compound & space group & system & method & remark & result & experiment \\
\hline
NbWMo$_{2}$C$_{2}$ & P2$_{1}$ & Vac$_{Mo}^{×}$ (site 1 of 2), 24-atom host supercell & vdW-DF-C09 & - & density of states within about 0.4 eV of the Fermi level 0.491 states/eV per atom & - \\
HfTa2MoC4 & I-4m2 & - & DFT-r2SCAN & - & density of states within about 0.4 eV of the Fermi level 0.370 states/eV per atom & - \\
Hf$_{2}$TaSe$_{3}$Te$_{3}$ & P3m1 & Ta$_{Hf}^{×}$ (next to 6 Te), 36-atom host supercell & rVV10 & - & density of states within about 0.4 eV of the Fermi level 0.410 states/eV per atom & - \\
rhombohedral molybdenum diboride & - & Hf$_{Mo}$, 1/8 substitution & SOGGA11 & - & density of states within about 0.4 eV of the Fermi level 0.271 states/eV per atom & - \\
Ge2BiGaTe5 & R3m & - & DFT-r2SCAN & - & density of states within about 0.4 eV of the Fermi level 0.309 states/eV per atom & - \\
chromium (Cr) & Im$\bar{3}$m & Sb$_{Cr}$, 1/32 substitution & MS-B86bl & - & density of states within about 0.4 eV of the Fermi level 0.654 states/eV per atom & - \\
TiCu$_{5}$ & F$\bar{4}$3m & Vac$_{Ti}^{×}$, 24-atom host supercell & TM & doubtful: the average over energy may be far from the value at the Fermi level itself, and can even change the other way & density of states within about 0.4 eV of the Fermi level 0.590 states/eV per atom & - \\
Co$_{3}$Sn$_{7}$ & Im$\bar{3}$m & Vac$_{Sn}^{×}$ (7-fold site), 40-atom host supercell & DFT-r2SCAN & - & density of states within about 0.4 eV of the Fermi level 0.422 states/eV per atom & - \\
Au$_{4}$InSn$_{2}$Sb & Pmm2 & - & r²SCAN+D3(BJ)-ATM & - & density of states within about 0.4 eV of the Fermi level 0.400 states/eV per atom & - \\
NbWO$_{4}$ & I4$_{1}$md & W$_{Nb}^{×}$, 36-atom host supercell & DFT-r2SCAN & - & density of states within about 0.4 eV of the Fermi level 0.312 states/eV per atom & - \\
L12 Ni3Fe & Pm-3m & Au substituting for Fe, 1 in 8 & rMS-RPBEl & - & density of states within about 0.4 eV of the Fermi level 0.682 states/eV per atom; spin polarisation near the Fermi level -56.25 %; net spin moment of the cell 37.81 μB; largest spin moment on one atom 3.094 μB & - \\
Mo$_{9}$Pt$_{2}$Ag & P2/m & - & r²SCAN+rVV10+SOC & - & density of states within about 0.4 eV of the Fermi level 0.748 states/eV per atom & - \\
IrPt$_{4}$Ni$_{7}$ & P$\bar{3}$m1 & Pd$_{Ni}$ (site 1 of 4), doped with 3.57% palladium & DFT-PBEsol & - & density of states within about 0.4 eV of the Fermi level 1.464 states/eV per atom; spin polarisation near the Fermi level -42.33 %; net spin moment of the cell 19.82 μB; largest spin moment on one atom 0.803 μB & - \\
τ-manganese aluminum & - & - & DFT-r2SCAN & - & density of states within about 0.4 eV of the Fermi level 0.520 states/eV per atom; spin polarisation near the Fermi level -42.39 %; largest spin moment on one atom 2.836 μB & MnAl (τ, P4/mmm): ordered moment = 1.94 μB (for Mn) \\
ZrNi$_{2}$Si$_{2}$ & I4/mmm & - & r²SCAN+rVV10+SOC & - & density of states within about 0.4 eV of the Fermi level 0.581 states/eV per atom & - \\
Nb3NiS6 & P6322 & Mn substituting for Ni, 1 in 4 & DFT-r2SCAN & - & density of states within about 0.4 eV of the Fermi level 0.392 states/eV per atom; spin polarisation near the Fermi level 17.31 %; net spin moment of the cell 9.252 μB; largest spin moment on one atom 4.270 μB & - \\
TiTaC$_{2}$ & R$\bar{3}$m & Mo$_{Ti}$ (site 2 of 3), doped with 25% molybdenum & r²SCAN+SOC & - & density of states within about 0.4 eV of the Fermi level 0.313 states/eV per atom & - \\
NbMoSe$_{3}$Te & P$\bar{3}$m1 & - & r²SCAN+rVV10 & - & density of states within about 0.4 eV of the Fermi level 0.422 states/eV per atom & - \\
La$_{4}$RhO$_{7}$ & C2/m & - & r²SCAN+D3(BJ)-ATM & - & density of states within about 0.4 eV of the Fermi level 0.290 states/eV per atom & - \\
L10 NiPt & - & Ag$_{Ni}$, doped with 25% silver & r²SCAN+SOC & - & density of states within about 0.4 eV of the Fermi level 1.038 states/eV per atom; net spin moment of the cell 3.679 μB; largest spin moment on one atom 0.940 μB; largest orbital moment on one atom, in size 0.063 μB & - \\
ZrPtIn & F$\bar{4}$3m & Vac$_{In}^{×}$, 24-atom host supercell & SCAN+rVV10 & - & density of states within about 0.4 eV of the Fermi level 1.108 states/eV per atom & - \\
Sr$_{2}$Ga$_{2}$Al & C2/m & Ge$_{Ga}$ (9-fold site), 1/12 substitution & HSE03 & - & density of states within about 0.4 eV of the Fermi level 0.404 states/eV per atom & - \\
Mn$_{2}$CoGa & F$\bar{4}$3m & - & PBEsol+SOC & - & density of states within about 0.4 eV of the Fermi level 1.085 states/eV per atom; largest spin moment on one atom 3.100 μB; largest orbital moment on one atom, in size 0.060 μB & - \\
Mo2Se3Te & Pm & neutral Se-on-Te antisite, 24-atom cell & rVV10 & - & density of states within about 0.4 eV of the Fermi level 0.343 states/eV per atom & - \\